{"formula": "monoclinic gallia", "case": "complex formed by an interstitial H atom and S substituting for O, on O bonded to 3 Ga at 1.91 Å on average, magnetization 0 μB per cell at charge +3 and 1 μB per cell at charge +2", "xc": "HSE06 hybrid DFT", "remark": "a lower electronic state was found; one charge is never the lowest (negative U); the pair isn't bound at some charges; one vibration describes it poorly; such values missed their lab check", "Huang–Rhys factor for lattice relaxation after the charge-state change +2 → +3, evaluated in charge state +3": 44, "ħΩ (charge +3, +3/+2 configuration coordinate) [meV]": 64, "ħΩ (charge +2, +3/+2 configuration coordinate) [meV]": 36}